{"compound": "Sr3CaRh4Sn4", "space_group": "#107", "method": "r²SCAN", "volume per atom [Å³ per atom]": 25.3}